Simulation summary

rev-vdW-DF2 predicts that the surface reaction CCCHCO_ads → CHCO_ads + C2_ads over W(110) has a d(C–C) at the saddle point for the bond being cleaved of 1.78 Å, an imaginary frequency of the transition state (magnitude, rigid slab) of 311 cm^-1, a total net Bader charge of the adsorbed species in the TS geometry of -2.62 e and a zero-point vibrational energy correction to the forward reaction barrier of -0.06 eV.

r2SCAN+rVV10 predicts that one Li atom on free-standing pristine monolayer 1H-WS2 (where it lands) has a net Bader charge of Li of 0.91 e, a r$_{min}$(Li–S) of 2.38 Å and a r$_{min}$(Li–W) of 3.04 Å.

r2SCAN with HSE06 band edges predicts that a Ru-on-Ta substitution (RuTa) in orthorhombic Ta$_3$N$_5$ (8f position, 6-fold N coordination at mean distance 2.09 Å, chemical potentials vs the elements: Ru 0 eV, Ta -1.68 eV) (remark: not checked against measurements) has a formation energy at the VBM for charge state +3 of 2.23 eV, a formation energy at the VBM for charge state +2 of 2.99 eV, a formation energy at the VBM for charge state +1 of 3.56 eV, a formation energy at the VBM for charge state 0 of 4.35 eV, a formation energy at the VBM for charge state -1 of 5.76 eV and a formation energy at the VBM for charge state -2 of 7.33 eV.

HSE06 on r2SCAN geometries predicts that an O atom (bonded to 4 In; 3.40 Å from the defect) at an O vacancy (charge 0; the missing O was bonded to 3 In; nearest metals In at 1.8 Å, In at 1.8 Å, In at 2.1 Å, Ga at 3.6 Å and Zn at 3.7 Å) in amorphous In-Ga-Zn oxide (In:Ga:Zn = 3:1:2) (remark: such values missed their lab check; a learned potential made the glass) has a ¹⁷O quadrupolar coupling constant C_Q of 3.56 MHz.

r2SCAN+rVV10 gives the etch step (*O)2(*SiH)SiF + HF(g) → (*O)(*SiH)SiF2 + *OH (HF breaking the Si-O back bond; O inserted in two of its back bonds) on (2×1) Si(100) with one hydrogen atom chemisorbed on each atom of the surface dimers (supercell cross-section 1.18 nm²) a shift in the cell's outward dipole moment in the adsorbed-product state, referenced to the surface before the step of 0.11 e Å.

ωB97M-V//ωB97X-D3(BJ) gives the dissociation of SiCl$_4$⁻ into SiCl$_3$⁻ and Cl in the gas phase (remark: not checked against measurements) a ΔE$_{diss}$(0 K) of 2.37 eV.

ωB97X-D3(BJ) gives gaseous Ir(Me-amd)2⁻ (singlet, anion of: bis(N,N'-dimethylacetamidinato)iridium) (remark: more diffuse functions might bind the anion more) an Ir–N distance (center to ligand) of 2.093 Å, a min ∠N-Ir-N of 62 deg and a largest angle subtended at Ir by two N atoms of 180 deg.

PBEsol on r2SCAN+rVV10 geometries gives a free-standing (001) slab of antipolar orthorhombic (Pbca) ZrO$_2$ with 8 cation layers (orientation given in the axes of a 10.1 × 5.3 × 5.1 Å cell, both faces clean) (remark: not checked against measurements) a specific surface energy (mean of both faces) of 1.68 J/m², a relative energy ΔE referenced to monoclinic P21/c bulk of 388.8 meV per cation, an energy of the uncleaved crystal above the bulk monoclinic phase (space group P21/c) of 41.0 meV per cation and an absolute electrostatic potential energy difference between the vacuum regions on either side of the slab of 0.00 eV.

ωB97M-V/SMD//B3LYP-D4 predicts that the aqueous cleavage of the Si-Si bond of Si(SiH3)(SnH3)(OH)-SiH3 (a cluster model of SiGeSn) by water (3 further explicit waters, in pure water, direct path with no adduct) (remark: this method missed its lab check; the change with temperature is unreliable) has a Gibbs free energy barrier at 80 °C (largest rise from the reactants or any preceding minimum) of 125.5 kJ mol⁻¹, a log10 of the per-bond transition state theory rate in s⁻¹ at 80 °C in pure H2O of -5.7, a Gibbs free energy barrier at 160 °C (largest rise from the reactants or any preceding minimum) of 139.6 kJ mol⁻¹ and a log10 of the per-bond transition state theory rate in s⁻¹ at 160 °C in pure H2O of -3.9.

B2GP-PLYP-D3(BJ)//ωB97X-D3(BJ) predicts that the reaction BH$_2$(OH)(g) + e⁻ → BH$_2$(g) + OH⁻(g) (remark: not checked against measurements) has an E$_{th}$ (thermochemical, 0 K) of 4.67 eV.

r2SCAN+rVV10 predicts that the ligand transfer F* + HI → I* + HF, which hands I to a top Hf atom (originally bonded to 5 F and 3 O) on fluorinated monoclinic HfO2(-111), with 18.3 F per nm² (1.31 nm² cell) (remark: the starting site has a lower form; the surface is metastable, as it has a lower form) has an I-Hf separation at the saddle point (bond formed in the reaction) of 3.23 Å, a H-F separation at the saddle point (bond formed in the reaction) of 0.94 Å, a hydrogen-iodine distance in the transition-state geometry, for the bond that breaks of 2.86 Å, a fluorine-hafnium distance in the transition-state geometry, for the bond that breaks of 2.28 Å and a minimum possible magnitude of the TS imaginary frequency of 321 cm^-1.

transition-state theory on r2SCAN+rVV10 predicts that the reaction Hf(OtBu)4 → C16H35HfO4* + H* (by C-H scission; Hf(OtBu)4 = tetrakis(tert-butoxo)hafnium) at a full inhibitor layer of acetic acid (bound by AcOH → C2H3O2* + ½ H2; 7.6 per nm²) on bare Ru(0001) surface (supercell area 1.57 nm², p$_{gas}$ = 10 Pa) (remark: not checked against measurements; from a constrained structure, not a true saddle; the final products' energy is unknown; the inhibitors move aside, over an unknown barrier; with estimated vibrations) has a log₁₀ of the net reaction rate per surface site (s⁻¹) at 150 °C, side reactions ignored of -49.3, a log₁₀ of the net reaction rate per surface site (s⁻¹) at 250 °C, side reactions ignored of -41.0 and a log₁₀ of the net reaction rate per surface site (s⁻¹) at 350 °C, side reactions ignored of -35.3.

PBE0-D3(BJ)/SMD//B3LYP-D4 with 12 explicit outer waters gives [Mn(H$_2$O)$_6$]²⁺ + C$_2$H$_3$O$_2$⁻ = [Mn(C$_2$H$_3$O$_2$)(H$_2$O)$_4$]⁺ + 2 H$_2$O (aqueous) (ligand, in any protonation state: acetate) (remark: the same calculation in ωB97M-V/SMD missed its lab check; the method's mean absolute error on like measurements is 2.2 log units; a structure keeps a stray imaginary mode) a log stability constant (log₁₀ K) at 25 °C of 2.0.

r2SCAN+rVV10 on r2SCAN geometries predicts that an extra Mo atom in organosilicate glass (SiCOH) with one methyl group to three Si (E$_F$ = E$_g$/2 above the VBM) (remark: not checked against measurements; the glass is a bond-switching model; a higher charge may be more stable) has a preferred charge state of 1 e.

DFT (r2SCAN) predicts that an O atom (bonded to 3 In; to 2 In and 1 Ga without the defect; 2.82 Å from the defect) at interstitial H (charge -1; as a hydroxyl; nearest metals Ga at 2.4 Å, In at 2.7 Å, In at 2.8 Å, In at 2.8 Å and In at 3.2 Å) in amorphous In-Ga oxide (In:Ga = 2:1) (remark: such values missed their lab check; a learned potential made the glass; it may ionize in a larger cell; metals trap two of the electrons, and in HSE06 such forms are almost never as stable as charge +1) has a ¹⁷O quadrupolar coupling constant C_Q of 6.06 MHz and a quadrupolar asymmetry of 0.29.

RPBE ΔSCF on r2SCAN+rVV10 geometries predicts that a Cl atom (bonded to 3 Cu of the surface; one of 2 alike) of reacted CCl4 (split into CCl2 (on Cu) and 2 × Cl (on Cu)) on bare Cu(111) (coverage 1.14 per nm²) (remark: not checked against measurements; other products may be lower) has a Cl 2p3/2 binding energy plus the adsorbate-free surface's work function minus the 2p3/2 binding energy of Cl bonded to C in gaseous CCl$_4$ of -3.78 eV.